Computed values

ωB97X-D3(BJ) run on gaseous Sb(SMe)3⁻, doublet, anion of: tris(methanethiolato)antimony finished: Hirshfeld charge on the Sb atom = 0.07 e, least positive Hirshfeld charge on one methanethiolato ligand = -0.41 e, most positive Hirshfeld charge on one methanethiolato ligand = -0.26 e, Hirshfeld spin population on the Sb atom = 0.62, lowest Hirshfeld spin population on one methanethiolato ligand = 0.07, highest Hirshfeld spin population on one methanethiolato ligand = 0.18